First-principles data

r²SCAN+rVV10 run on H₁₂Si₁₀₈ model of a-Si:H with 10% H, reaction Si-Si + HF → Si-F + H-Si of one molecule with one Si-Si bond, at one 2.45 Å bond picked for a low transition state, with the attacked Si bonded to 4 Si, and the leaving Si to 4 Si at angles of 102°, 114° and 118° to the bond, at the transition state (remark: a learned potential made the glass; other bonds change too; the highest of 4 saddles; a higher saddle may lie on the way) finished: imaginary normal-mode frequency with the remainder of the glass matrix immobilized = 1006 cm-1, r(Si_attacked···Si_leaving) = 2.43 Å, distance between the attacked Si and the F of the molecule = 2.85 Å, F–H distance (F from the molecule, H the transferred atom) = 1.35 Å, Si(leaving)–H(transferred) distance = 3.36 Å